1. aluminium nitride, Re-on-Al substitution, charge -1, spin 5/2, about C3v symmetry, nucleus: N with 3 Al at 1.84 to 1.85 Å and 1 Re at 2.15 Å, 2.15 Å from the atom with the most spin, mean of 3 alike: r2SCAN on HSE06 geometries ¹⁴N NQCC 0.70 MHz, Voronoi atomic spin population ρ 0.220 electrons